DFT results

Q: What does evGW@r2SCAN give for AlF<sub>6</sub>La (Fm-3m, no. 225)?
A: The calculated smallest direct gap is 12.27 eV.